DFT results

Calculations on Mn3SnGe2 (P6/mmm) with r²SCAN yield an a-axis length of 5.278 Å and a lattice constant c of 4.018 Å.

Calculations on Ti substituting for Sb (6-fold site) in Sb4Te3 (R-3m) (1 in 16) with GGA-PBEsol yield a ΔE_sub of -0.9 eV.

With r²SCAN, we obtain for Na at the vanadium position (Na_V) in tetragonal spinel ZnV2O4 (1 in 8) (remark: not the ground state) an a-axis length of 5.983 Å, a lattice constant c of 8.279 Å, a mean distance between the dopant and its 6 nearest neighbours of 2.223 Å and a ΔV/V (per-atom volumes) of 0.810 %.

With SevenNet-0 (machine-learned potential), we obtain for Co4NiAl3 (Cmmm) a Hill shear modulus of 72.90 GPa, a Hill-averaged Young's modulus of 189.4 GPa, a maximum zone-centre vibrational frequency of the computational cell of 344.3 cm⁻¹, a νH of 0.299, a longitudinal sound velocity vl (polycrystalline) of 6.129 km/s and an isotropic aggregate VS of 3.280 km/s.

With HSE06+D3(BJ), we obtain for Bi substituting for Te in BeTe (R-3m) (1 in 26) a theoretical maximum bandgap in the neighbourhood of the Fermi energy of 2.132 eV and a theoretical E_LUMO − E_HOMO of 0.000 eV. Experiment gives undoped BeTe (zinc blende, F-43m) a band gap of 2.8 eV (300 K, indirect, optical reflection).

With r²SCAN, we obtain for ScPdSi (Pnma) an electronic DOS in a window of about ±0.4 eV centered on the Fermi energy of 0.495 states/eV per atom.

With GGA-PBEsol, we obtain for the Sr2AgAl (0 1 0) surface (P21/m) (7.0 Å film) a γ_surf of 0.7 J m-2.

Calculations on YbGa (Pm-3m) with GGA-PBEsol (remark: doubtful: two programs disagree under PBEsol) yield a bulk modulus of 47 GPa.

With optB88-vdW, we obtain for the Ba4Sr2Ca3 (1 0 0) surface (C2/m) (9.4 Å film) (remark: doubtful) an electronic DOS in a window of about ±0.2 eV centered on the Fermi energy of 1.530 states/eV per atom.

Calculations on Au at the Ru position (Au_Ru) in YRu2Ga2B (P4/mmm) (1 in 8) with PET-OMat-S (machine-learned potential) yield a ΔE_sub of 1.8 eV.

Calculations on the (110) surface of GeSi3 (I-42d) (7.8 Å film, hydrogen-capped) with r²SCAN yield an electron affinity (EA) of 3.4 eV.

Calculations on the (110) surface of MgPtIn (F-43m) (13.4 Å film) with HSE yield an electronic DOS in a window of about ±0.2 eV centered on the Fermi energy of 0.456 states/eV per atom.

With PBEsol+SOC, we obtain for the (001) surface of MoCo2 (Cmcm) (4.1 Å film) an electron work function of 4.9 eV.

Calculations on Co at the Au position (Co_Au) in NaAuO2 (Cmcm) (1 in 8) with DD-RSH-CAM yield a theoretical maximum bandgap in the neighbourhood of the Fermi energy of 4.476 eV, a theoretical E_LUMO − E_HOMO of 4.476 eV, a net spin magnetisation per cell of 2 μ_B and a maximum local spin moment of 2.099 μ_B.

Calculations on neutral H in an interstitial position (H_i) in La2Pt4AuSn3 (P-4m2) (30-atom cell, from the pure elements) with TM (remark: doubtful: it includes the strain energy of another functional's geometry) yield a formation enthalpy of 0.0 eV.

Calculations on Gd substituting for Bi in GeBi2Te4 (R-3m) (1 in 8) with rVV10 yield an a-axis length of 4.428 Å, a lattice constant c of 42.06 Å, a mean distance between the dopant and its 6 nearest neighbours of 3.151 Å and a ΔV/V (per-atom volumes) of 0.150 %.